Simulation summary

BaHf2O6Pb in P4/mmm, No. 123, external pressure of 5 GPa
functional: revPBE
remark: doubtful
hole effective mass mh* harmonically averaged over directions: 1.585 m₀

Pb3SnTi2O9 in Cmmm
functional: AM05
remark: doubtful
hole effective mass mh* harmonically averaged over directions: 0.504 m₀

CdSiO3 in Pmn21
functional: DFT-PBE
remark: doubtful
hole effective mass mh* harmonically averaged over directions: 2.762 m₀

Sr2HfTiO6 in Amm2, -3% uniaxial strain along [010]
functional: DFT-PBE
remark: doubtful
hole effective mass mh* harmonically averaged over directions: 1.520 m₀

ferroelectric lithium metaniobate
functional: DFT-r2SCAN
hole effective mass mh* harmonically averaged over directions: 1.936 m₀

Ba3O9Ti2Zr in P4/mmm, No. 123, -1.5% isotropic strain within the (100) plane
functional: DFT-PBEsol
remark: doubtful
hole effective mass mh* harmonically averaged over directions: 1.240 m₀
energy relative to the unstrained structure: 7.078 meV per atom

ordered Ga0.25Al0.75As0.25Sb0.75 in Cm, No. 8, -1% isotropic strain within the (100) plane
functional: PBE+D3(BJ)
hole effective mass mh* harmonically averaged over directions: 0.150 m₀

Ca4GeN4 in P21/c, No. 14, -3% isotropic strain within the (010) plane
functional: DFT-PBEsol
hole effective mass mh* harmonically averaged over directions: 1.237 m₀
energy relative to the unstrained structure: 17.73 meV per atom
average in-plane stress (tensile positive): -6.544 GPa

CuScSe4Zn2 in I-42m, No. 121
functional: DFT-r2SCAN
hole effective mass mh* harmonically averaged over directions: 1.073 m₀

Y2WO6 (yttrium oxytungstate) in Cmce, No. 64, constrained to the Bi2WO6 lattice
functional: DFT-PBEsol
remark: doubtful
hole effective mass mh* harmonically averaged over directions: 1.792 m₀

YSc2In2N5 in R-3m
functional: DFT-PBE
hole effective mass mh* harmonically averaged over directions: 0.429 m₀

Al3As2Sb in Cm, No. 8, +2% isotropic strain within the (001) plane
functional: DFT (LDA)
hole effective mass mh* harmonically averaged over directions: 0.204 m₀
energy relative to the unstrained structure: 7.015 meV per atom
average in-plane stress (tensile positive): 2.240 GPa

Al5InP6 in P31m, No. 157
functional: optB88-vdW
hole effective mass mh* harmonically averaged over directions: 0.404 m₀

GaInO3 II, +3% strain along the [0001] axis, no transverse cell relaxation
functional: DFT-PBE
remark: doubtful
hole effective mass mh* harmonically averaged over directions: 1.722 m₀

ordered Zn1.5Mg1.5N2 in P2/m, No. 10
functional: DFT-r2SCAN
hole effective mass mh* harmonically averaged over directions: 0.438 m₀

NaTlSb2S4 in C2/m
functional: DFT-PBEsol
remark: doubtful: the gap is so narrow that the bands may be inverted
hole effective mass mh* harmonically averaged over directions: 0.274 m₀

ordered In0.75Ga0.25Se0.75S0.25, freestanding sheet, strained +1.5% along both in-plane axes
functional: DFT (LDA)
remark: doubtful
hole effective mass mh* harmonically averaged over directions: 3.768 m₀

CdPbSSe in R3m, No. 160
functional: DFT-PBEsol
hole effective mass mh* harmonically averaged over directions: 0.445 m₀

ordered TiPtS3.5Se0.5 in Cm, No. 8
functional: DFT-PBE
hole effective mass mh* harmonically averaged over directions: 1.431 m₀

ordered Mg0.5Cd0.25Zn0.25O in P4mm, No. 99
functional: PW91
hole effective mass mh* harmonically averaged over directions: 0.669 m₀
G_VRH: 69.65 GPa
Hill-averaged Young's modulus: 178.7 GPa
elastic stiffness c11: 254.4 GPa
elastic stiffness c12: 75.34 GPa

Al3InMg3O12Sc2 in Cm, No. 8, +0.5% isotropic strain within the (001) plane
functional: DFT-r2SCAN
remark: doubtful
hole effective mass mh* harmonically averaged over directions: 2.383 m₀

high cristobalite (silicon(IV) oxide), external pressure of 3 GPa
functional: DFT-PBE
remark: doubtful
hole effective mass mh* harmonically averaged over directions: 1.566 m₀

monoclinic zirconium(IV) oxide in P21/c, No. 14, +1% [001] uniaxial strain
functional: DFT (LDA)
remark: doubtful
hole effective mass mh* harmonically averaged over directions: 2.646 m₀

S2SeZn3 in P3m1, No. 156, external pressure of 3 GPa
functional: DFT-PBEsol
hole effective mass mh* harmonically averaged over directions: 0.318 m₀

Ba2O6SnZr in P4/mmm, No. 123
functional: DFT-PBE
hole effective mass mh* harmonically averaged over directions: 1.206 m₀

ordered Cd0.5Zn0.5Se in P-3m1, No. 164, constrained to the CdZnTe2 lattice
functional: r2SCAN+rVV10
hole effective mass mh* harmonically averaged over directions: 1.451 m₀

As2BiO10Sb in P-1, No. 2, +2% isotropic strain within the (100) plane
functional: DFT-PBE
hole effective mass mh* harmonically averaged over directions: 2.717 m₀
energy relative to the unstrained structure: 4.175 meV per atom
average in-plane stress (tensile positive): 2.478 GPa

Al2LaO6Y in Fm-3m, No. 225
functional: DFT-PBEsol
hole effective mass mh* harmonically averaged over directions: 0.783 m₀

titanium(IV) oxide-II, -2% [010] uniaxial strain
functional: DFT-PBE
hole effective mass mh* harmonically averaged over directions: 1.901 m₀
energy relative to the unstrained structure: 2.829 meV per atom
σ_uniaxial (tensile > 0): -4.102 GPa
measured: unstrained TiO2 (anatase, I41/amd): hole mass 0.8 m_e

ordered MgSi0.5Ge0.5O3 in R3, No. 146
functional: DFT-PBE
remark: doubtful
hole effective mass mh* harmonically averaged over directions: 2.612 m₀

macedonite (lead(II) titanate), +1.5% isotropic strain within the (001) plane
functional: DFT-PBEsol
hole effective mass mh* harmonically averaged over directions: 0.479 m₀
energy relative to the unstrained structure: 3.005 meV per atom
average in-plane stress (tensile positive): 2.659 GPa

ordered ZnSn0.5Ge0.5N2 in Pc, No. 7, -0.5% isotropic strain within the (010) plane
functional: PBE+D3
hole effective mass mh* harmonically averaged over directions: 0.315 m₀